Computed values

V9Sb7O32 (P-1); r²SCAN+U; formation enthalpy: -2.14 eV per atom
HfCuGeAs (P4/nmm); r2SCAN; mean Hf Bader volume: 13.8 Å3; mean Cu Bader volume: 12.2 Å3; mean Ge Bader volume: 18.8 Å3; mean As Bader volume: 20.6 Å3
VRuRh2 (P4/mmm); r2SCAN; Vzz(V): 0.55 ×10²¹ V/m²; asymmetry parameter η of the V EFG tensor: 0.00; V quadrupolar coupling magnitude: 0.687 MHz; frequency of the uppermost V NQR line: 0.147 MHz; Vzz(Ru): -1.85 ×10²¹ V/m²; asymmetry parameter η of the Ru EFG tensor: 0.00
SrRhPtSn2 (P4/nmm); r2SCAN; formation enthalpy: -0.80 eV per atom